Computed values

The band of the rock of CH3 bonded to N (mixed with the antisymmetric N-C stretch of CH3 bonded to N; the 3rd highest in wavenumber of 3 such; 6 modes per cell) at the reacting site after the step O-H* + Hf(NMe2)4 → O-Hf(NMe2)3* + HNMe2 on (OH + H)/Ge(100)-(2×1) with one pair on every dimer and all pairs oriented alike along the row (supercell cross-section 1.3 nm²) was studied in PBEsol (remark: not checked against measurements; another conformer than in r2SCAN+rVV10; the product may have lower forms), where its surface-normal component of the infrared intensity per cell equals 5.2 km/mol.
a shorted FeCAP made of (111)-oriented Pca21 Hf<sub>0.5</sub>Zr<sub>0.5</sub>O<sub>2</sub> and Ru(0001) electrodes (6 cation planes thick, ordered alloy, hcp Ru strained to fit the film, abrupt single-domain model, polarization counted from cubic fluorite, with Sc in place of all the outermost cations and 1/2 O removed for each outermost cation at its top interface, polarized toward the top interface) was studied in PBEsol on r2SCAN+rVV10 geometries (remark: not checked against measurements), where its top-interface CBO shift from the stoichiometric-interface value equals 0.12 eV.
The band of the rock of CH3 bonded to Al (2 modes per cell) at the reacting site after the step SiMe3* → SiMe2* + Me* (earlier: SiMe3(NMe2) dissociates at its bond to NMe2) on Al(111) with no preadsorbed species (supercell cross-section 1.1 nm²) was studied in rev-vdW-DF2 (remark: such values missed their lab check in r2SCAN+rVV10; the product may have lower forms), where its intensity-weighted band centre (harmonic) equals 640 1/cm.
Within r2SCAN, In on Hf's site near the interface of amorphous HfO2 on amorphous InGaZn4O7 (1.1 Å into the amorphous HfO2 from interface 2, at a site bonded to 6 O) (remark: one site in one model; involves a charge at which the stack's own anions bond to each other; not converged with the cell's size; the same calculation in HSE06 missed its lab check) is found to have a Fermi level above the amorphous InGaZn<sub>4</sub>O<sub>7</sub> VBM at which charge states +1 and -1 have equal formation energy of 0.51 eV.
Within r2SCAN molecular dynamics, the recoil ejection of AlCl from the surface of OH-bearing amorphous Al<sub>2</sub>O<sub>3</sub> in reconstructed form, with OH exchanged for Cl at 5.4 per nm² (kick along the outward normal to the group fragment of 1 Al and 1 Cl as a whole with ligands that it shared with its neighbours, which has 3 Al-O and 1 Cl-Al bonds to the surface and whose Al lies 3.80 Å below the highest atom, 1.11 nm² cell at 0 K, one trajectory after a recoil of 28.84 eV) (remark: a learned potential made the glass) is found to have a force pulling the fragment of 1 Al and 1 Cl back (at 103.03 fs) of 0.36 eV/Å.
Within r2SCAN+rVV10, the band of the skeletal bend at N bonded to two C and two Ru (mixed with the Hf-N stretch of N bonded to two C and Hf; motion of the slab's own bonds; the lower in wavenumber of 2 such; one mode per cell) at the reacting site after the step Hf(NMe2)4 → Hf(NMe2)3* + NMe2* on Ru(0001) surface with a (2×2) overlayer of O in hcp hollows at 0.25 ML coverage (supercell cross-section 1.0 nm²) (remark: the product may have lower forms) is found to have a proportion of the band due to the named motion of 20 %.
Within r2SCAN, vacancy-mediated cadmium diffusion in titanium mononitride (Fm-3m) (substitutional on the Ti site, paired with a Ti vacancy, chemical potentials limited by the elemental phases or spontaneous vacancy formation, competing compounds neglected) (remark: this method missed its lab check; diffusion in real samples may be far faster) is found to have a diffusion activation energy at the equilibrium vacancy concentration under Ti-rich conditions of 5.73 eV and a diffusion activation energy at the equilibrium vacancy concentration under N-rich conditions of 3.52 eV.
Within r2SCAN+rVV10//rev-vdW-DF2, the reaction AlH(CH<sub>3</sub>)<sub>2</sub>* + CuI* → AlH(CH<sub>3</sub>)<sub>2</sub>I* + Cu* on Al/Cu-terminated θ-CuAl<sub>2</sub>(101) (remark: this method puts whole depositions too far uphill; a bond is so stretched that an adsorbate may be little more than its pieces) is found to have a reaction energy with each species adsorbed separately of -0.13 eV.
The tungsten-vacancy pair (W<sub>Hf</sub>–V<sub>O</sub>) in ordered Hf<sub>0.5</sub>Zr<sub>0.5</sub>O<sub>2</sub> (Pc) (polar orthorhombic phase, Hf and Zr in alternate (001) planes, charge 0, spin 1, on the O site with 2 Hf and 2 Zr at a mean 2.19 Å, about C1 symmetry, nucleus: Zr with 6 O at 2.04 to 2.36 Å, 3.3 Å from the atom with the most spin) was studied in r2SCAN on HSE06 geometries (remark: hardly checked against measurements for such a metal; the isotropic part lacks core polarization; in a test radical the isotropic part was over 25% off the all-electron value), where its Zr-91 spin-dipolar hyperfine constant A<sub>dip</sub> (A∥ = A<sub>iso</sub> + 2A_dip) equals 0.78 MHz.
Within LAK with a full core hole on r2SCAN geometries, an O atom (neighbours Ga at 1.86 Å (which has 5 O), Ga at 1.90 Å (5 O), Zn at 2.00 Å (5 O)) in non-crystalline Ga-Zn oxide of metal composition Ga:Zn = 2:1 (quenched sample no. 1, free of defects, convolved with a 1 eV broadening function, energies calibrated on the observed peak of ZnO) (remark: such values missed their lab check; a learned potential made the glass) is found to have an O K-edge onset energy (σ = 0.25 Mb) of 532.35 eV, a center of mass of the O K-edge XAS spectrum between 528 and 548 eV of 538.69 eV, a X-ray absorption peak energy E<sub>p</sub> (O K edge, 1st of 2 peaks) of 534.2 eV and an O K-edge XAS peak position (peak 2 of 2) of 538.8 eV.
Within HSE06, a near-interface Si vacancy in Al<sub>2</sub>O<sub>3</sub>/Si(001) (3.0 Å into the Si from interface 2, the lower (001) face of Si against Al2O3, at a site bonded to 4 Si) (remark: one site in one model; a nearby site is lower; a lower state of another sort isn't counted; a broken-symmetry spin state; this method missed its lab check) is found to have a Fermi energy relative to the Si VBM at which charge states +1 and 0 are equally stable of 0.02 eV, an energy from the +1/0 defect level up to the conduction band minimum of silicon of 1.10 eV, a Fermi level above the amorphous Al<sub>2</sub>O<sub>3</sub> VBM at which charge states +1 and 0 have equal formation energy of 3.44 eV and a thermodynamic transition level (+1/0), energy below the conduction band minimum of amorphous Al<sub>2</sub>O<sub>3</sub> of 2.00 eV.
SiGe (F-43m) with V on 1.56% of the Si sites (3.7×10²⁰ cm⁻³) (ordered alloy, periodic array of neutral dopants, at the undoped r2SCAN lattice) was studied in r2SCAN (remark: the same calculation in HSE06 missed its lab check), where its SOC-induced change in optical effective mass (undoped host, rigid bands, same hole concentration) equals 14 %.
Within r2SCAN, vacancy-mediated hafnium diffusion in Ru<sub>2</sub>Al<sub>3</sub> (I4/mmm) (Hf substituting for Ru together with an Ru vacancy as the initial state, whose lowest-energy solute-vacancy complex places Hf on an Al site) is found to have a Bader charge of Hf in the lowest-energy configuration of 1.52 e, a magnetic moment of Hf in the lowest-energy state of 0 μ_B, a defect relaxation volume in the ground state of 8.8 Å³, a nearest hafnium-ruthenium separation in the lowest-energy state of 2.64 Å and a nearest hafnium-aluminum separation in the lowest-energy state of 2.79 Å.
An O atom (bonded to 4 In at 2.16 to 2.21 Å) in a-In–Ga–Zn–O with cation ratio In:Ga:Zn = 2:1:2 (pristine structure from quench run 6) was studied in r2SCAN (remark: such values missed their lab check; a learned potential made the glass), where its ¹⁷O C_Q equals 2.08 MHz and its EFG asymmetry parameter η equals 0.40.
an O vacancy holding one H in amorphous In-La oxide (In:La = 5:1) (charge state -1, H bonded to In (1.80 Å) and La (2.61 Å), closest O 2.48 Å away from H) was studied in r2SCAN (remark: a learned potential made the glass; this method's wavenumbers just missed their lab check), where its wavenumber of the stiffest harmonic H mode equals 1594 1/cm and its Bader charge of H equals -0.45 e.
Within transition-state theory on r2SCAN+rVV10, the reaction W(CO)6 → W(CO)5* + CO* (dissociative adsorption) on bare Au(111) facet (periodic surface cell, 1.16 nm²) (remark: this method missed its lab check on barriers; a barrierless path may exist) is found to have a lg(k/s⁻¹), adsorbed state → TS, at 300 °C of 6.5 and a lg(k/s⁻¹), adsorbed state → TS, at 400 °C of 7.3.
the gas-phase oxygen transfer RuH2(PF3)3 + N2O → RuH2(O)(PF3)3 + N2 was studied in ωB97X-D3(BJ) (remark: a species has a lower, rearranged form; a species is a high-lying triplet, not what would really form), where its Ru-O distance (new bond, first product) equals 1.85 Å, its Mayer bond order between the newly bonded Ru and O atoms in the first product equals 1.34 and its Hirshfeld atomic charge of ruthenium in product 1 equals 0.11 e.
Within HSE06, Al on Y's site next to Al on Y's site in cubic Y2O3 (Ia-3) (charge +1, spin 1/2, on the Y site with 6 O at a mean 2.28 Å and the Y site with 6 O at a mean 2.28 Å, about C1 symmetry, nucleus: O with 1 Al at 1.97 Å and 2 Y at 2.50 to 2.52 Å, with the most spin) (remark: a lower, rearranged state exists) is found to have a ¹⁷O A-tensor eigenvalue of smallest magnitude of 75.5 MHz, an intermediate-magnitude principal value of the ¹⁷O hyperfine tensor of 75.7 MHz, a ¹⁷O A-tensor eigenvalue of largest magnitude of -297 MHz and a core-polarization contribution to the ¹⁷O isotropic hyperfine coupling constant of 107 MHz.
The band of the bend of CH bonded to two C and Co (mixed with the C-C stretch of CH bonded to two C and Co; the highest in wavenumber of 6 such; 2 modes per cell) at the reacting site after the step CoCp(CO)2 → Co(C5H5)(CO)* + CO* on bare Mo(110) (1.1 nm² cell) was studied in r2SCAN+rVV10 (remark: such values missed their lab check in r2SCAN+rVV10; the product may have lower forms), where its lowest harmonic frequency in the band equals 1431 1/cm and its highest harmonic frequency in the band equals 1436 1/cm.
The silicon-vacancy pair (Si<sub>Hf</sub>–V<sub>O</sub>) in baddeleyite-type hafnium dioxide (O site, CN = 3 (Hf), d<sub>avg</sub> = 2.08 Å, M = 0 μB (q = -2), 1 μB (q = -3), metastable at q = -2) was studied in DD-r2SCAN (remark: it has rearranged away from the named sites; a lower electronic state was found; one charge is never the lowest (negative U); such values missed their lab check), where its E<sub>opt</sub> (vertical), electron photoionization to the conduction band from charge -3 equals 2.44 eV.
Within r2SCAN + T-matrix and Boltzmann transport, antimony at the indium position in IGZO (R3m) (ordered host, 1×10²⁰ defects per cm³ in charge state +2, at 300 K, within the RTA, excluding free-carrier scattering) (remark: this method missed its lab check on dopants that give free carriers; the defect's scattering is probably a little low; the real, disordered material conducts heat much less well) is found to have a phonon mean free path (MFP) at which cumulative κ reaches 50% of the total of 190 nm.
Within PBE0-D3(BJ)/SMD//B3LYP-D4, neutral Ge–O bond hydrolysis in Ge(OH)<sub>3</sub>–OGe(OH)<sub>3</sub> (GeO<sub>2</sub> cluster model) in water (associative reaction in pure water with 6 more waters included explicitly) (remark: this method missed its lab check; the change with temperature is unreliable) is found to have a common logarithm of the transition-state theory (TST) rate per bond per second in pure water at 80 °C of 6.1 and a common logarithm of the transition-state theory (TST) rate per bond per second in pure water at 160 °C of 5.0.
a Si vacancy with added 2 H near the interface of HfO2/SiO2 on Si0.75Ge0.25(001) strained to Si (3.1 Å into the Si<sub>0.75</sub>Ge<sub>0.25</sub> from interface 1, its upper (001) face against SiO<sub>2</sub>) was studied in r2SCAN (remark: one site in one model; the defect moves or rebonds away from this site; not checked against measurements), where its binding energy (positive if bound) relative to 2 separate atoms of interstitial H 6.6 Å into the Si0.75Ge0.25 (Fermi level at mid-gap of Si0.75Ge0.25) equals 4.59 eV and its binding energy (positive if bound) relative to 2 separate atoms of interstitial H 6.6 Å into the Si0.75Ge0.25 (Fermi level at the CBM of Si0.75Ge0.25) equals 3.51 eV.
Within r2SCAN, an In atom (bonded to 5 O; 3.44 Å from the defect) at interstitial H (charge -1; as H on metal; nearest metals Zn at 1.7 Å, In at 2.0 Å, Zn at 2.5 Å, Zn at 3.2 Å and In at 3.3 Å) in non-crystalline In-Zn oxide of metal composition In:Zn = 5:1 (remark: such values missed their lab check, which had only other elements; a learned potential made the glass; usually not the lowest form at this charge) is found to have a ¹¹⁵In quadrupolar coupling constant C_Q of 193 MHz and an EFG asymmetry parameter η of 0.62.
Within PBE0-D3(BJ)//ωB97X-D3(BJ), the reactant complex (RC) for the ligand-exchange reaction MoH(O)<sub>2</sub>Br + AlH<sub>3</sub> → MoH<sub>2</sub>(O)<sub>2</sub> + AlH<sub>2</sub>Br in the gas phase (spin-zero state) (remark: not checked against measurements) is found to have a relative enthalpy ΔH at 298 K (isolated reactants taken as zero) of -104.1 kJ/mol.
V_O near the SiO<sub>2</sub>/Al<sub>0.25</sub>Ga<sub>0.75</sub>N interface on the polar faces of Al<sub>0.25</sub>Ga<sub>0.75</sub>N (depth 4.1 Å in a-SiO<sub>2</sub> from interface 2 with the N face (000-1) of Al<sub>0.25</sub>Ga<sub>0.75</sub>N, site with 2 Si neighbours, E<sub>F</sub> = E<sub>V</sub>(Al<sub>0.25</sub>Ga<sub>0.75</sub>N), referenced to isolated O<sub>2</sub> molecules) was studied in HISS (remark: one site in one model; not checked against measurements), where its defect formation energy E<sub>f</sub> for q = +2 equals 2.06 eV, its defect formation energy E<sub>f</sub> for q = +1 equals 3.75 eV and its defect formation energy E<sub>f</sub> for q = 0 equals 5.23 eV.
The band of the antisymmetric Hf-Cl stretch of Cl bonded to Hf (mixed with the torsion of OH bonded to Si; one mode per cell) at the reacting site before the step O-HfCl3* + H → O-HfCl2* + HCl (earlier: HfCl4 binds at O-H and loses Cl as HCl) on α-cristobalite SiO<sub>2</sub>(101) slab bearing 4.9 single silanols (≡Si-OH) per square nanometer of surface (supercell cross-section 1.6 nm²) was studied in r2SCAN+rVV10 (remark: such values missed their lab check in r2SCAN+rVV10; less sure, as it couples to atoms that were held), where its band position (harmonic approximation) equals 366 1/cm and its harmonic wavenumber ν̃ of the deuterated analogue (D instead of H) equals 356 1/cm.
An In atom (with a share of the trapped electrons; neighbours O at 2.09, 2.15, 2.16 and 2.27 Å; nearest metal In at 2.87 Å; 1.8 Å from the defect) at an O vacancy (charge 0; the missing O was bonded to 3 In and 1 Ga; nearest metals In at 1.8 Å, In at 2.0 Å, Ga at 2.1 Å, In at 2.7 Å and Ga at 3.7 Å) in non-crystalline In-Ga oxide of metal composition In:Ga = 3:1 was studied in HSE06 on r2SCAN geometries (remark: such values missed their lab check, which had only other elements; a learned potential made the glass; it may ionize in a larger cell), where its ¹¹⁵In quadrupolar coupling constant C_Q equals 169 MHz and its EFG asymmetry parameter η equals 0.78.
Within r2SCAN, a Ga atom (bonded to 4 O; 1.91 Å from the defect) at an O vacancy (charge +2; the missing O was bonded to 2 Ga; nearest metals Ga at 1.9 Å, Ga at 2.7 Å, Ga at 2.8 Å, In at 2.8 Å and Ga at 3.1 Å) in non-crystalline In-Ga oxide of metal composition In:Ga = 1:2 (remark: such values missed their lab check; a learned potential made the glass) is found to have a ⁷¹Ga quadrupolar coupling constant C_Q of -14.8 MHz and an EFG asymmetry parameter η of 0.88.
An O atom (bonded to 2 In and 2 Ga; to 1 In and 2 Ga without the defect; 3.30 Å from the defect) at an O vacancy (charge 0; the missing O was bonded to 1 In and 2 Ga; nearest metals Ga at 1.8 Å, In at 1.8 Å, Ga at 2.6 Å, Ga at 3.3 Å and Ga at 3.3 Å) in a-In–Ga–Zn–O with cation ratio In:Ga:Zn = 1:4:1 was studied in HSE06 on r2SCAN geometries (remark: such values missed their lab check; a learned potential made the glass), where its ¹⁷O C_Q equals 3.06 MHz.
the gas-phase ion-pair formation e⁻ + MgCp(OtBu) → MgCp⁺ + OtBu⁻ + e⁻ was studied in r2SCAN-D4//ωB97X-D3(BJ) (remark: not checked against measurements), where its E<sub>th</sub> (thermochemical, 0 K) equals 8.83 eV.
Within LDA, a bilayer of GaSe-type In2SeTe (Te-In-In-Se from the bottom) on GaSe-type In2SeTe (Se-In-In-Te from the bottom) in AbbA AccA stacking (stacking order: bottom → top, anions: uppercase) (remark: not checked against measurements) is found to have an energy vs. the AbbA BaaB stacking of 95.05 meV per unit cell and a vertical separation between the closest atomic planes of neighboring layers of 4.012 Å.